Simulation summary

crystal, symmetry, case, functional, remark, result
ordered W0.75Mo0.25, C2/m, "neutral W vacancy defect (site 2 of 3), 32-atom cell", HSE06, -, N(E) within ~0.4 eV of E_F 0.388 states/eV per atom
InAu2Sb, Pm, "neutral Au vacancy (next to 2 Au, 4 In and 2 Sb), 32-atom cell", SOGGA, -, N(E) within ~0.4 eV of E_F 0.406 states/eV per atom
HfWC (hafnium tungsten carbide), P31m, "neutral antisite W on the Hf sublattice, 27-atom cell", PBEsol, -, N(E) within ~0.4 eV of E_F 0.403 states/eV per atom
RuI3, P-31m, "neutral Ru vacancy, 24-atom cell", rVV10, -, N(E) within ~0.4 eV of E_F 1.106 states/eV per atom; spin polarization near the Fermi level -8.94 %; total magnetization of the cell 2.182 Bohr magnetons; highest spin magnetic moment among all atomic sites 0.301 Bohr magnetons
Zr3PdCu2Al3, P31m, "neutral Zr-on-Al antisite, 27-atom cell", optB88-vdW, -, N(E) within ~0.4 eV of E_F 0.637 states/eV per atom
Sn2AsTe, R-3m, "substitutional P on the Te site, 1 in 7", r2SCAN, -, N(E) within ~0.4 eV of E_F 0.442 states/eV per atom
intermetallic La3Pt2Zn4, C2/m, -, r2SCAN-L, -, N(E) within ~0.4 eV of E_F 0.750 states/eV per atom
Ag4Pd2InSb (silver palladium indium antimonide), Immm, -, PBEsol, -, N(E) within ~0.4 eV of E_F 0.369 states/eV per atom; Γ-point frequency of the computational cell's topmost phonon branch 159.6 cm⁻¹
SrCaGaSi (strontium calcium gallium silicide), Amm2, "substitutional Ta on the Ca site, 1 in 7", r2SCAN, -, N(E) within ~0.4 eV of E_F 0.430 states/eV per atom
intermetallic Ca3Ga4Al2, C2/m, "neutral Ca vacancy defect (12-fold site), 27-atom cell", HISS, -, N(E) within ~0.4 eV of E_F 0.281 states/eV per atom
HfW2TiO8, Imm2, "N substituting for O (site 1 of 4), 12.5% N", PBEsol, -, N(E) within ~0.4 eV of E_F 0.530 states/eV per atom
Ba2Sr3Al5Sn, P-6m2, -, PBEsol, -, N(E) within ~0.4 eV of E_F 0.421 states/eV per atom
PtAu2Sn3, R-3c, "Ge substituting for Sn, 1 in 12", LDA, -, N(E) within ~0.4 eV of E_F 0.382 states/eV per atom
Cu3AsSSe3, Cm, -, r2SCAN+SOC, -, N(E) within ~0.4 eV of E_F 0.308 states/eV per atom
NbPdGe (niobium palladium germanide), Pnma, -, LDA, -, N(E) within ~0.4 eV of E_F 0.591 states/eV per atom
Y5Ge2O12, C2/m, "substitutional F on the O site (site 3 of 4), 1 in 24", HSE06, -, N(E) within ~0.4 eV of E_F 0.482 states/eV per atom
L12 TaRh3, Pm-3m, -, r2SCAN, -, N(E) within ~0.4 eV of E_F 0.569 states/eV per atom
RbAmCO5, P63/mmc, "substitutional Zr on the Am site, 16.7% Zr", PBEsol, doubtful, N(E) within ~0.4 eV of E_F 0.392 states/eV per atom; spin polarization near the Fermi level 91.07 %
Sc5Sb4Bi, Immm, "substitutional Sn on the Sb site (site 2 of 2), 12.5% Sn", PBEsol, -, N(E) within ~0.4 eV of E_F 0.278 states/eV per atom
WTlOBr4, C2/m, "neutral Br vacancy defect (site 2 of 2), 28-atom cell", r2SCAN+rVV10, -, N(E) within ~0.4 eV of E_F 0.581 states/eV per atom
Zr6PtPd, Pm-3, "Ti substituting for Zr, 1 in 24", HSE06, -, N(E) within ~0.4 eV of E_F 0.811 states/eV per atom
Hf3Zr2TaN6, P3m1, "neutral Ta-on-Hf antisite (site 3 of 3), 48-atom cell", HSE03, -, N(E) within ~0.4 eV of E_F 0.234 states/eV per atom
BaYPt2P2 (barium yttrium platinum phosphide), P-3m1, -, mBEEF, -, N(E) within ~0.4 eV of E_F 0.293 states/eV per atom
YWO4 (yttrium tungsten oxide), C2/c, "neutral H at an interstitial site, 24-atom cell", PBEsol, -, N(E) within ~0.4 eV of E_F 0.327 states/eV per atom